| Formula | Space group | System | Theory | Remark | Result |
|---|---|---|---|---|---|
| Nb2BGe | P6_3/mmc, No. 194 | neutral V_{Ge} defect, periodic cell with 32 atoms | WC | doubtful | D(E) averaged from about 0.4 eV below to about 0.4 eV above EF 0.530 states/eV per atom |
| Y2FeIrGa4 | Amm2 | - | PET-OMat-S (machine-learned potential) | not the ground state | atomic volume 18.1 Å³ per atom |
| CaCo4As2 | P4_2/mnm, No. 136 | (100) surface plane, t_film = 14.4 Å | PBEsol+DMFT | - | maximum long-time d-shell magnetic moment in the paramagnetic phase 1.013 μB; largest instantaneous d-shell magnetic moment 1.634 μB; quasiparticle mass renormalisation 2.099 |
| Sc3P2 | Pnma, No. 62 | (010) surface plane, t_film = 7.5 Å | r2SCAN+D3(BJ)-ATM | - | specific surface energy 1.88 J m⁻² |
| La4GeAsS2 | P2/m, No. 10 | neutral As_{S} defect (site 1 of 2), vs. pure elements, 32 atoms/cell | DFT (PBEsol) | - | defect formation energy 1.59 eV |
| V3NiO8 | C2, No. 5 | neutral Ni_{V} defect (site 1 of 2), periodic cell with 24 atoms | HSE06 hybrid DFT | - | D(E) averaged from about 0.4 eV below to about 0.4 eV above EF 0.004 states/eV per atom; total magnetic moment per cell 7 μB; maximum spin magnetic moment on a single atom 2.118 μB |
| ordered Hf0.5Zr0.25Ti0.25N | P4/mmm, No. 123 | Nb_{Zr} defect, 1/4 substitution | DFT (PBEsol) | - | D(E) averaged from about 0.4 eV below to about 0.4 eV above EF 0.364 states/eV per atom |
| ordered Mg0.4Hg0.2Zn0.4Se | R3m, No. 160 | (11-20) surface plane, t_film = 8.3 Å | HSE03 | - | electron affinity (EA) 3.86 eV |
| Y2PtAg | P4/mmm, No. 123 | (110) surface plane, t_film = 7.4 Å | HSE06 hybrid DFT | - | workfunction 3.16 eV |
| ordered Sn0.1875Ge0.75Si0.0625 | Pm, No. 6 | neutral Ge_{Sn} defect (next to 4 Ge), vs. pure elements, 32 atoms/cell | r2SCAN meta-GGA | - | defect formation energy -0.05 eV |
| ThOs2 | Fd-3m, No. 227 | neutral V_{Th} defect, 24-atom supercell, Os-rich conditions | r2SCAN meta-GGA | - | defect formation energy 2.36 eV |
| La3RhPt2Sn3 | P31m | neutral Sn vacancy, 27-atom cell | DFT (PBEsol) | - | D(E) averaged from about 0.4 eV below to about 0.4 eV above EF 0.522 states/eV per atom |
| Pd5Ni7 | C2/m, No. 12 | (100) surface plane, t_film = 11.7 Å | DFT (PBEsol) | - | net magnetic moment μ 0.56 μ_B/atom |
| Pd5Au4Ag2 | P-1, No. 2 | (100) surface plane, t_film = 4.8 Å | HSEsol | - | workfunction 5.24 eV |
| PdCu5Zn6 | Cmmm, No. 65 | (010) surface plane, t_film = 11.4 Å | SG4 | doubtful: it includes the strain energy of another functional's geometry | specific surface energy 1.61 J m⁻² |
| yttrium monocarbide | C2/m, No. 12 | - | r2SCAN meta-GGA | - | minimum distance between any two atoms 1.439 Å |
| Mo3ReS6Te2 | Pmm2, No. 25 | neutral Te_{i} defect, periodic cell with 24 atoms | r2SCAN+D3(BJ) | - | D(E) averaged from about 0.4 eV below to about 0.4 eV above EF 0.191 states/eV per atom |
| WMoCr | P4/nmm, No. 129 | (100) surface plane, t_film = 9.1 Å | DFT-LDA | - | D(E) averaged from about 0.2 eV below to about 0.2 eV above EF 0.966 states/eV per atom |
| Cs2Cd2SPo2 | C2/m, No. 12 | (010) surface plane, t_film = 7.1 Å | HISS | doubtful: it includes the strain energy of another functional's geometry | specific surface energy 0.27 J m⁻² |
| Sc5ZrIn4 | P4/mmm, No. 123 | (110) surface plane, t_film = 7.0 Å | HSE12s | - | workfunction 3.88 eV |
| Fr2NaTlCl6 | Fm-3m | neutral Na-on-Tl antisite, 40-atom cell | r2SCAN meta-GGA | doubtful: the cell's symmetry or starting geometry may have kept it from a lower structure | total magnetic moment per cell 2 μB; maximum spin magnetic moment on a single atom 0.245 μB |
| InAl4P4As | R3m | (11-20) surface, 5.9 Å film | LAK | - | VBM depth below vacuum 5.74 eV |
| Ba5Cr5O14 | P-3m1, No. 164 | F_{O} defect (2-fold site), 1/14 substitution | r2SCAN meta-GGA | not the ground state | total magnetic moment per cell 13 μB; maximum spin magnetic moment on a single atom 2.534 μB |
| Ti3ZnCN | P-3m1, No. 164 | neutral Zn_{Ti} defect (next to 3 N), periodic cell with 48 atoms | DFT-LDA | - | D(E) averaged from about 0.4 eV below to about 0.4 eV above EF 0.494 states/eV per atom |